Calculated properties

Compound; Functional; Remark; Result
gas-phase reaction SiF3(OtBu) → SiF3(OH) + Me2C=CH2; ωB97M(2)//PBE0-D3(BJ); not checked against measurements; reaction enthalpy at 298 K 67.5 kJ/mol
gas-phase reaction Be(NH2)2 → Be(NH2) + NH2; CCSD(T)//PBE0-D3(BJ); not checked against measurements; bond dissociation enthalpy at 298 K 487.5 kJ/mol
the gas-phase dissociative electron attachment e⁻ + CH2Br → CHBr + H⁻; CCSD(T)//ωB97X-D3(BJ); "not checked against measurements; a ground state's spin is unsure; spin-contaminated"; thermochemical threshold energy at 0 K 3.63 eV
CH3C(O)2CC(CH)O adsorbed on the Ru (10-15) facet; RPBE//rev-vdW-DF2; the same calculation in rev-vdW-DF2 missed its lab check; formation energy (against CH4(g), H2O(g) and H2(g)) 7.53 eV